{"compound": "F-decorated V_P near the In-terminated interface of Al₂O₃ on InP(001)", "system": "2.0 Å into InP from interface 1 (cation-terminated top (001) face of InP, in contact with Al₂O₃)", "method": "HSE06", "remark": "one site in one model; includes a wider rearrangement of the stack; not checked against measurements", "fluorine binding energy relative to the interstitial 9.1 Å inside InP, with the Fermi level at the valence band maximum of InP (positive if bound) [eV]": 1.93}
{"compound": "SiH3(NMe2) adsorbed on bare RuO₂(110)", "system": "coverage 0.85 per nm², reacted: split into SiC2H7N (on O and Ru), H (on O) and H (on Ru), 2 Si-H bonds opened", "method": "rev-vdW-DF2", "remark": "the same calculation in r2SCAN+rVV10 missed its lab check; other products may be lower", "reaction energy for chemisorption from the gas, with reaction at the surface (negative = exothermic) [eV]": -4.39}
{"compound": "amorphous In-Ga-Zn oxide (In:Ga:Zn = 3:1:1)", "system": "In atom (bonded to 5 O at 2.04 to 2.29 Å), defect-free, quenched sample 8", "method": "HSE06 on r²SCAN geometries", "remark": "such values missed their lab check, which had only other elements; a learned potential made the glass", "¹¹⁵In nuclear quadrupole coupling constant (C_Q) [MHz]": -207}
{"compound": "the gas-phase protolysis PtF6 + H2O2 → Pt(OOH)F5 + HF", "method": "ωB97X-D3(BJ)", "remark": "a species has a lower, rearranged form", "length of the newly formed Pt–O bond in the first product [Å]": 2.06, "Pt–O Mayer bond order in the first product (new bond)": 0.50, "Pt Hirshfeld charge (first product) [e]": 0.88}
{"compound": "wurtzite aluminum nitride", "system": "beryllium-for-aluminum substitution (BeAl), charge 0, spin 1/2, about C3v symmetry, nucleus: N with 3 Al at 1.88 to 1.89 Å, with the most spin", "method": "DD-PBE0 on HSE06 geometries", "a_iso(¹⁴N) [MHz]": 22.1, "dipolar hyperfine coupling T of ¹⁴N (A∥ = A_iso + 2T) [MHz]": 35.4, "¹⁴N NQCC [MHz]": 5.68, "spin density integrated over the atom's Voronoi cell [electrons]": 0.763}
{"compound": "diamond-cubic germanium", "system": "silicon–vacancy pair (SiGe–VGe), spin magnetic moments of 1 and 2 μB in charge states -1 and -2, respectively", "method": "HISS", "remark": "the spin is unsure; the pair isn't bound at some charges; this method missed its lab check", "(1−/2−) level relative to the valence band maximum [eV]": 0.46, "(1−/2−) level's depth below the conduction band minimum [eV]": 0.60}
{"compound": "reaction Ru(acac)* + H* → Ru* + Hacac* on Al/Ru-terminated RuAl(110)", "system": "Hacac: acetylacetone (enol), acac: acetylacetonate", "method": "rev-vdW-DF2", "remark": "the saddle is only one stage's, and another may be higher; a much lower path may exist; DFT didn't follow the whole path", "Ru–O distance in the transition state, breaking bond [Å]": 2.17, "O-H separation at the saddle point for the nascent bond [Å]": 1.32, "TS imaginary mode frequency with a frozen slab (absolute value) [cm^-1]": 1126, "transition-state net Bader charge of the adsorbate [e]": -1.84, "ΔZPE‡ (forward) [eV]": -0.07}
{"compound": "hydrogen-passivated Si₀.₅Ge₀.₅(100)-2×1 surface with a single H bonded to every dimer atom", "system": "etch step (*Ge)(*Si)GeF2 + HF(g) + H2O(g) → (*Si)GeF3 + *GeH + H2O(g) (HF breaking the Ge-Ge back bond, with H2O as the proton's relay; once the site has reacted with 1 HF), reactive Ge, pre-reaction bond lengths F 1.75, F 1.77, Si 2.39, Ge 2.42 Å, 2.42 Å bond broken, 1.22 nm² supercell", "method": "transition-state theory on r²SCAN+rVV10", "remark": "this method missed its lab check on barriers; one random arrangement of the alloy", "log₁₀ of the surface reaction rate constant k (s⁻¹) from the adsorbed state at 25 °C": -15.5, "log₁₀ of the surface reaction rate constant k (s⁻¹) from the adsorbed state at 250 °C": -3.8, "log₁₀ of the surface reaction rate constant k (s⁻¹) from the adsorbed state at 600 °C": 2.4}
{"compound": "rock salt GaN with Li on 4.17% of the cation sites and Ti on 8.33% of the cation sites", "system": "stress-free, one quasi-random Ga42Ti4Li2N48 cell", "method": "HSE06 on r²SCAN+rVV10 geometries", "remark": "not checked against measurements", "VBM relative to wurtzite, aligned at the anions [eV]": -0.23, "CBO with respect to the wurtzite phase (anion-aligned, positive if higher than in wurtzite) [eV]": -0.83}
{"compound": "surface dissociation step CHCHCHCH* + * → CHCHCCH* + H* on Hf/N-terminated HfN(100)", "method": "harmonic transition-state theory on rev-vdW-DF2", "remark": "this method missed its lab check on barriers", "log10(k1/s⁻¹), forward step, T = 200 °C": 0.7, "log10(k1/s⁻¹), forward step, T = 300 °C": 2.9, "log10(k1/s⁻¹), forward step, T = 400 °C": 4.5, "lg(k_rev/s⁻¹) at 300 °C, site-normalised, unit coverages": 5.7}
{"compound": "amorphous SiO₂ surface with an OH density of 4.1 nm⁻²", "system": "etch step (*O)2SiF(OH) + HF(g) + NH3(g) → (*O)2SiF2 + H2O(g) + NH3(g) (HF replacing OH, with NH3 as the proton's relay), site with one Si atom initially bonded to one F (1.59 Å) and three O (1.59, 1.61, 1.63 Å), 1.45 nm² surface cell", "method": "RPBE//r²SCAN+rVV10", "remark": "not checked against measurements; a proton is already shared or passed in the adsorbed state; one patch of a glass that a learned potential made; one site of one small amorphous model; the reference surface relaxed to a lower form; the surface is metastable, as it has a lower form", "total adsorption energy of both molecules before reaction, negative if bound [eV]": -0.74}
{"compound": "gas-phase dissociative ionization e⁻ + SiBr(NMe2)3 → SiBr(NMe2)2 + NMe2⁺ (rearranged) + 2 e⁻", "method": "PBE0-D3(BJ)//ωB97X-D3(BJ)", "remark": "not checked against measurements", "Eth (thermochemical, 0 K) [eV]": 9.82}
{"compound": "m-hafnia", "system": "lanthanum-zirconium pair (LaHf–ZrHf), spin magnetic moments of 2 and 1 μB in charge states +1 and 0, respectively", "method": "HSE06", "remark": "from an extrapolated curve; such values missed their lab check", "relaxation energy in charge state +1, from the equilibrium geometry of charge state 0 [eV]": 1.13, "HR factor, q = +1, starting at the q = 0 geometry": 29}
{"compound": "surface-hydroxylated bixbyite-structured In₂O₃(111) bearing 3.4 bridge-bonded OH per nm²", "system": "C atom (in CH4GaO; bonded to 3 H and Ga) of the adsorbed product of the step O-GaMe2* + H2O → O-GaMe(OH)* + CH4 (earlier: GaMe3 binds at O-H and loses Me as CH4), at a coverage of 0.56/nm²", "method": "r²SCAN on r²SCAN+rVV10 geometries", "remark": "the product may have lower forms", "ground-state Bader charge of C [e]": -0.41, "Bader charge of C with the core hole (hole charge included) [e]": -1.22, "ΔN_Bader of the adsorbate (core-hole state minus ground state, overestimates charge transfer)": 0.17}
{"compound": "rutile (titanium dioxide)", "system": "iron-for-titanium substitution (FeTi), spin magnetic moments of 5 and 4 μB in charge states -1 and -2, respectively", "method": "r2SCAN", "remark": "depends on the cell's size; such values missed their lab check", "relaxation energy in charge state -1, from the equilibrium geometry of charge state -2 [eV]": 0.62, "HR factor, q = -1, starting at the q = -2 geometry": 11, "effective phonon energy at charge -1, -1/-2 configuration coordinate [meV]": 45, "effective phonon energy at charge -2, -1/-2 configuration coordinate [meV]": 38}
{"compound": "HfZrO4", "space_group": "P21", "system": "Li on Hf's site, an ordered alloy", "method": "r2SCAN", "remark": "this charge state isn't settled", "lithium Bader net charge at a total defect charge of +2 [e]": 0.90}
{"compound": "bare NiAl(110) surface", "system": "C atom (bonded to H and 2 C; one of 5 alike) of intact adsorbed aniline, at a coverage of 1.08/nm²", "method": "PBEsol ΔSCF on r²SCAN+rVV10 geometries", "remark": "not checked against measurements", "core-level C 1s binding-energy shift (relative to C bonded to H and 2 C in gaseous aniline, a mean over 5 such atoms, after adding the adsorbate-free surface's work function) [eV]": -0.50}
{"compound": "bare TiN(100) surface", "system": "N atom (in C9H24N3Zr; bonded to 2 C and Zr) of the adsorbed product of the step Zr(NEtMe)4 → Zr(NEtMe)3* + NEtMe*, at a coverage of 0.86/nm²", "method": "r²SCAN ΔSCF on r²SCAN+rVV10 geometries", "remark": "its lab check passed, but had no case like this; the product may have lower forms", "N 1s BE shift from the substrate line (initial-state part only) [eV]": 0.45}
{"compound": "the reaction AlH(CH3O)* → Al(CH3O)* + H* on Al-terminated D023-ZrAl3(110)", "method": "RPBE//rev-vdW-DF2", "remark": "this method puts whole depositions too far uphill", "reaction energy for separately adsorbed reactants and products [eV]": 0.43}
{"compound": "H-saturated Si(001)-(2×1) surface", "system": "neutral Al atom on Si's site, cell area 2.36 nm²", "method": "HSE06-D3(BJ)//r²SCAN+rVV10", "remark": "its electronic state is in doubt; its k-points omit Γ, so the gap may be too wide", "calculated gap of the thin slab with its surface states (with Al in the third atomic layer (under a dimer row)) [eV]": 0.26, "highest occupied level of the slab (with Al in the third atomic layer (under a dimer row), relative to vacuum) [eV]": -5.37, "lowest unoccupied level of the slab (with Al in the third atomic layer (under a dimer row), relative to vacuum) [eV]": -5.11, "calculated surface-state-inclusive slab gap, Al in the 6th atomic layer [eV]": 0.19, "highest occupied level of the slab (with Al in the sixth atomic layer, relative to vacuum) [eV]": -5.22, "lowest unoccupied level of the slab (with Al in the sixth atomic layer, relative to vacuum) [eV]": -5.03}
{"compound": "cation–anion codoped Pca2₁ Hf₀.₅Zr₀.₅O₂ (Al on 6.25% of cation sites, Cl on 3.12% of anion sites)", "system": "σ = 0, one Hf₁₅Zr₁₅Al₂O₆₂Cl₂ SQS supercell, coherent polarization reversal with polar/spacer layer exchange", "method": "HSE06 on r²SCAN+rVV10 geometries", "remark": "not checked against measurements", "ferroelectric switching energy barrier [meV per formula unit]": 34.8}
{"compound": "clean Cu(111) surface", "system": "N atom (bonded to 2 C and Si, and to Cu of the surface) of intact adsorbed SiH2(NEt2)2, at a coverage of 0.67/nm²", "method": "PBEsol ΔSCF on r²SCAN+rVV10 geometries", "remark": "its lab check passed, but had no case like this", "N 1s core-level binding energy relative to EF (calibrated against one experimental peak) [eV]": 398.74}
{"compound": "magnesium oxide", "space_group": "Fm3̄m", "system": "boron-scandium pair (BMg–ScMg), charge -1, spin 1/2, about Cs symmetry, nucleus: O with 5 Mg at 1.98 to 2.06 Å, 3.23 Å from the atom with the most spin", "method": "HSE06", "isotropic hyperfine interaction with the oxygen-17 nucleus [MHz]": -13.1, "axial component of the ¹⁷O hyperfine tensor, (A∥ − A_iso)/2 [MHz]": -2.06, "electric quadrupole interaction constant eQV_zz/h of O-17 [MHz]": 1.57, "asymmetry parameter of the electric-field-gradient (EFG) tensor": 0.19, "spin density integrated over the atom's Voronoi cell [electrons]": 0.020, "net s-electron spin within the atom's projector augmented-wave sphere [electrons]": 0.002}
{"compound": "Ge₄SeS₃", "space_group": "P1̄", "system": "carbon-for-sulfur substitution (CS), ordered compound, not a random alloy, Wyckoff site 2i, 3 × Ge at d_avg = 2.43 Å", "method": "r²SCAN+rVV10 with HSE06 band edges", "ZPL (e⁻ capture at q = -1) [eV]": 1.16, "Franck–Condon relaxation energy on electron trapping by the -1 charge state [eV]": 0.23, "mean phonon energy ħω for electron capture at q = -1 [meV]": 27, "S (Huang–Rhys, lower bound) for e⁻ capture at q = -1": 8.6, "classical CC-diagram barrier to nonradiative electron trapping by a defect of charge -1 [eV]": 0.92, "PL band width W(300 K) for electron capture by the -1 state [eV]": 0.27}